DFT results

- YCN [C2/m]: r2SCAN meta-GGA mean distance from the Y site to its 4 nearest neighbours 2.357 Å
- ScYAl2N4 [Pm]: DFT (PBEsol) mean distance from the Y site to its 4 nearest neighbours 2.183 Å
- Y4Ga3BN8 [Pm]: DFT (PBE) mean distance from the Y site to its 4 nearest neighbours 2.293 Å
- YGa2Al3N6 [Cm]: DFT (PBEsol) mean distance from the Y site to its 4 nearest neighbours 2.264 Å
- Y4AlGaN6 [Cm]: r2SCAN meta-GGA mean distance from the Y site to its 4 nearest neighbours 2.268 Å
- Y2Al3BN6 [Cm]: DFT (PBE) mean distance from the Y site to its 4 nearest neighbours 2.255 Å
- MgYGaSnN4 [Pm]: DFT (PBEsol) mean distance from the Y site to its 4 nearest neighbours 2.229 Å
- YAl3N4 [Pm]: DFT (PBEsol) mean distance from the Y site to its 4 nearest neighbours 2.186 Å